Simulation summary

Crystal, Symmetry, Functional, Remark, Result
Co-Mn-Fe compound Co4Mn3Fe, Im-3m, HSE, -, CoFe–CoMn mixing energy (Pm-3m endmembers as reference) -10.31 meV/atom; Poisson's ratio (Voigt–Reuss–Hill average) 0.318; vL (polycrystal) 4.476 km/s; polycrystalline shear wave velocity 2.314 km/s; Debye temperature from elastic constants 327.1 K
Co-Mn-Fe compound Co2MnFe, P4/mmm, RPA@PBEsol, doubtful: it includes the strain energy of another functional's geometry, CoFe–CoMn mixing energy (Pm-3m endmembers as reference) -34.41 meV/atom
Co-Mn-Fe compound Co4MnFe3, Im-3m, HSE, doubtful, CoFe–CoMn mixing energy (Pm-3m endmembers as reference) -44.09 meV/atom